Computed values

Within hybrid DFT (HSE06), argutite (germanium dioxide) is found to have a calculated bandgap of 3.8 eV. In experiments on GeO2 (P42/mnm), the band gap is 4.68 eV (rutile).

Within r2SCAN linear response, NH4FeS2 in C2/m (transition: Néel) is found to have a linear-response Curie–Weiss temperature Θ<sub>CW</sub> of -2406 K, a magnon bandwidth from linear-response theory of 244 meV and a magnon velocity v<sub>m</sub> calculated by the linear-response method of 100.2 km s⁻¹.

CuNi<sub>2</sub>O<sub>3</sub> in #15 was studied in r2SCAN+U, where its formation energy per atom equals -1.1 eV/atom.

Within DFT (r2SCAN), Sr2Al2SiO7 in P21 is found to have a net magnetic moment μ of 0.0 μB/atom.

Ba5Mn3O12 in R-3m was studied in r2SCAN+U, where its largest site-resolved magnetic moment equals 2.55 Bohr magnetons, its magnetization equals 0.00 T and its min(E<sub>non</sub>-FM) − E<sub>FM</sub> equals -1 meV per magnetic atom.

K<sub>9</sub>Pb in #176 was studied in DFT (r2SCAN), where its density equals 1.39 g cm⁻³, its decomposition energy ΔE<sub>d</sub> (compound minus competing phases) equals 70 meV/atom, its cohesive energy of the solid equals 1.05 eV/atom and its D(E<sub>F</sub>) equals 0.37 per eV per atom.

InVF<sub>3</sub> in #148 was studied in DFT (r2SCAN), where its formation energy per atom equals -2.5 eV/atom.

CaLaNiO<sub>4</sub> in #123 was studied in DFT (r2SCAN) (remark: the magnetic order is undecided), where its largest site-resolved magnetic moment equals 1.18 Bohr magnetons, its magnetization equals 0.14 T, its modulus of the electron spin polarization P(E<sub>F</sub>) equals 90 % and its min(E<sub>non</sub>-FM) − E<sub>FM</sub> equals 0.0 meV per magnetic atom.

Within DFT (r2SCAN), NaSn<sub>2</sub>BS<sub>6</sub> in #122 is found to have an atomic volume of 24 A^3/atom.

Cs<sub>2</sub>KBiCl<sub>6</sub> in #84 was studied in r2SCAN+rVV10 (remark: the crystal is unstable), where its hydrolysis energy (forming HCl) equals 1.09 eV per H₂O.

Cs<sub>3</sub>Rb<sub>3</sub>Au<sub>2</sub>Te<sub>2</sub> in #146 was studied in DFT-PBE, where its net magnetic moment μ equals 0.0 μB/atom.

Within hybrid DFT (HSE06), KPd<sub>2</sub>F<sub>6</sub> in #148 is found to have a calculated bandgap of 2.2 eV.